LDA predicts that ordered Cd<sub>0.5</sub>Zn<sub>0.5</sub>Se in Cm, monoclinic (remark: doubtful: it includes the strain energy of another functional's geometry) has a formation energy of -0.53 eV/atom.

PBEsol gives a substitutional Bi impurity at the Sn site (site 2 of 2) in ordered Sn<sub>0.75</sub>Ge<sub>0.25</sub>O<sub>2</sub> in Immm, orthorhombic (on 1 of 6 sublattice sites) a substitution energy of 2.85 eV.

PBE gives O3-CrKS<sub>2</sub> a largest spin moment on one atom of 2.952 μB. When it is measured, the ordered moment is 3.04 μB (for Cr, powder neutron diffraction).

PBEsol gives the (001) face of NiP in Pbca, orthorhombic (8.9 Å thick) a mean distance to the nearest neighbour of 2.193 Å, a distance between the film's outermost nuclei of 7.596 Å and a shortest distance between two atoms of 2.162 Å.

r2SCAN+D3(BJ) predicts that a substitutional Bi impurity at the Te site (next to 3 Zr) in ordered Hf<sub>0.5</sub>Zr<sub>0.5</sub>SeTe in P3m1, trigonal (25% Bi doping) has a density of states within about 0.4 eV of the Fermi level of 0.233 states/eV per atom.

LDA gives the (11-20) face of ZrSiC<sub>2</sub> in P3m1, trigonal (5.0 Å thick) a work function of 3.80 eV.

PBEsol predicts that a neutral missing Mg atom (site 1 of 2) in Mg<sub>3</sub>CaH<sub>8</sub> in Immm, orthorhombic (relative to the pure elements, supercell of 24 atoms) has a formation energy of 4.85 eV.

PBEsol gives the (11-20) face of NiLiOS in P3m1, trigonal (6.0 Å thick) a density of states within about 0.2 eV of the Fermi level of 0.547 states/eV per atom.